First-principles data

[TASK] Li1 N2 U1 (001) [I4_1/amd], 11.0 Å film: theoretical band gap E_g = 0.0 eV
[r2SCAN+D3(BJ)] Cd1 Hg2 Mg2 S4 Se1 [Imm2]: theoretical band gap E_g = 0.0 eV
[HSE] Ca2 Mg1 Se3 (100) [Immm], 8.1 Å film: theoretical band gap E_g = 2.3 eV
[r2SCAN+SOC] Au1 Ti1 Zn2 (110) [F-43m], 8.8 Å film: theoretical band gap E_g = 0.0 eV
[r2SCAN+rVV10] Br4 Mn1 Pb1 [P2/m], two-dimensional crystal, 2 layers: theoretical band gap E_g = 3.1 eV
[GGA-PBEsol] Mg6Pt2Ag [P-3m1], (10-10) surface, 4.0 Å film: theoretical band gap E_g = 0.0 eV
[MS-B86bl] S4 Sc5 Si1 (110) [I4/m], 11.6 Å film: theoretical band gap E_g = 0.0 eV
[HSE] Ag2Cr2TiSe6 [P-31m] (remark: doubtful): theoretical band gap E_g = 0.6 eV
[GGA-PBEsol] Ag1 C2 Nb4 Sn1 (11-20) [P-6m2], 7.9 Å film: theoretical band gap E_g = 0.0 eV
[GGA-PBEsol] Al3 Co1 Cu1 [R3m]: theoretical band gap E_g = 0.0 eV
[HSE] MnPdTe2 [R3m], sheet, 3 layers: theoretical band gap E_g = 0.0 eV
[DFT-LDA] Ca2 Cu2 Ga1 (100) [Immm], 4.2 Å film: theoretical band gap E_g = 0.0 eV
[HSE] Cd1 S3 Zn2 (100) [Imm2], 7.7 Å film: theoretical band gap E_g = 3.2 eV
[HSEsol] Au5Ag6Ga, (001) film, about 12 Å thick ({110} on the underlying tetragonal axes), with In for the outermost Ag: theoretical band gap E_g = 0.0 eV
[MS-B86bl] SrPt2Ge [P63/mmc]: theoretical band gap E_g = 0.0 eV
[HSE] Br6 Cs1 Mn1 Y1 (11-20) [P312], 10.5 Å film: theoretical band gap E_g = 4.6 eV